Computed values

formula & case & theory & remark & result \\
\hline
amorphous InGaO_x (In/Ga = 2/1) & In atom (bonded to 6 O; 3.38 Å from the defect) at an O vacancy holding two H (charge 0; as two H on metals; the missing O was bonded to 4 In; nearest metals In at 2.2 Å, In at 2.2 Å, In at 2.3 Å, In at 2.4 Å and Ga at 3.7 Å) & HSE06 on r²SCAN geometries & such values missed their lab check, which had only other elements; a learned potential made the glass; the sign means little, as η is near 1 & quadrupole coupling C_Q of ¹¹⁵In -99 MHz \\
In₂O₃ in the amorphous phase & In atom (bonded to 6 O; 3.79 Å from the defect) at an O vacancy holding one H (charge +1; as H on metal; the missing O was bonded to 4 In; nearest metals In at 2.1 Å, In at 2.1 Å, In at 2.4 Å, In at 2.5 Å and In at 3.5 Å) & DFT-r2SCAN & such values missed their lab check, which had only other elements; a learned potential made the glass & quadrupole coupling C_Q of ¹¹⁵In 171 MHz; field-gradient asymmetry η 0.15 \\
amorphous phase of In-Ga-Zn-O with 3:2:1 cation stoichiometry & In atom (bonded to 6 O at 2.04 to 2.35 Å) (the higher in coupling of 2 such), melt-quench model no. 5, without defects & r²SCAN with semicore states & such values missed their lab check, which had only other elements; a learned potential made the glass & quadrupole coupling C_Q of ¹¹⁵In 297 MHz \\
amorphous InZnO_x (In/Zn = 5/1) & In atom (bonded to 6 O at 2.07 to 2.40 Å), melt-quench model no. 5, without defects & r²SCAN with semicore states & such values missed their lab check, which had only other elements; a learned potential made the glass & quadrupole coupling C_Q of ¹¹⁵In -323 MHz \\